DFT results

Crystal; Symmetry; Case; Theory; Remark; Formation enthalpy [eV]
Cd6STe5; P3m1; neutral Cd vacancy defect (VCd) (site 4 of 6), 36-atom supercell, referenced to the pure elements; DFT-LDA; doubtful: it includes the strain energy of another functional's geometry; 2.60
NbRuGe; P-6m2; neutral antisite Ru on the Ge sublattice (RuGe), 36-atom supercell, referenced to the pure elements; r²SCAN; doubtful; 1.87
SrRuGe3; P63/mmc; neutral Sr vacancy, 30-atom cell, from the pure elements; PET-OMAD-S (machine-learned potential); -; 2.61
SnSTe; I41md; neutral antisite Te on the Sn sublattice (TeSn), 24-atom supercell, referenced to the pure elements; r²SCAN; -; 0.83
Mg2Ni3Si Laves phase; -; neutral Mg vacancy defect (VMg), 24-atom supercell, referenced to the pure elements; GGA-PBEsol; -; 2.17
TiMo2NbSe8; Pmm2; neutral Se vacancy defect (VSe) (next to 2 Mo and 1 Ti), 24-atom supercell, referenced to the pure elements; r²SCAN; doubtful: it includes the strain energy of another functional's geometry; 2.12
Nb5Mo7Pt2Al2; Pm; neutral Al vacancy defect (VAl) (next to 7 Mo and 5 Nb), 32-atom supercell, referenced to the pure elements; HSE; doubtful: it includes the strain energy of another functional's geometry; 4.63
Fr2CuF5; P4/mmm; neutral F vacancy defect (VF) (5-fold site), 32-atom supercell, referenced to the pure elements; r²SCAN; -; 1.51
Ti6CuZn; P4/mmm; neutral antisite Ti on the Cu sublattice (TiCu), 32-atom supercell, referenced to the pure elements; HSE; doubtful: it includes the strain energy of another functional's geometry; -0.04
ScInAlN3; P3m1; neutral N self-interstitial (N_i), 48-atom supercell, referenced to the pure elements; GGA-PBEsol; doubtful: it includes the strain energy of another functional's geometry; 2.44
PtNi5Al6; Cmmm; neutral interstitial C atom (C_i), 36-atom supercell, referenced to the pure elements; HSE; doubtful: it includes the strain energy of another functional's geometry; 2.77
Zr3GeO8; I-42m; neutral interstitial Li atom (Li_i), 24-atom supercell, referenced to the pure elements; GGA-PBEsol; -; 1.48
YWN3; R3c; neutral Y vacancy, 40-atom cell, from the pure elements; HSE; doubtful: it includes the strain energy of another functional's geometry; 10.49
CdZn7S7Se; Pm; neutral H interstitial, 32-atom cell, from the pure elements; HSE; doubtful: it includes the strain energy of another functional's geometry; 2.68
SnSi5; Cmc21; neutral interstitial Li atom (Li_i), Sn-rich limit, 36-atom supercell; GGA-PBEsol; -; -0.32
MgLa2Sn8; P4/mmm; neutral Sn vacancy defect (VSn) (site 2 of 3), 33-atom supercell, referenced to the pure elements; optB88-vdW; doubtful: it includes the strain energy of another functional's geometry; 1.06